First-principles data

AlGa4PAs4 (#160), biaxial ε_∥ = -1%, (0001) plane by PBEsol → calculated band gap 0.87 eV
chalcopyrite ZnGeAs2 (I-42d), +1.5% uniaxial strain along [001] by PBE → calculated band gap 0.00 eV [measured: unstrained ZnGeAs2 (chalcopyrite, I-42d): band gap 1.15 eV (300 K)]
FeAgC2O6 (#148), -3% strain along [0001], no Poisson relaxation by PBE (remark: not the ground state) → largest spin moment on one atom 3.793 μB, energy relative to the unstrained cell 2.227 meV/atom, uniaxial stress, positive in tension -2.195 GPa
In2Al4NAs5 (P3m1) by PET-MAD-S 1.6 (machine-learned potential) (remark: without LO-TO splitting) → top optical phonon 711 cm⁻¹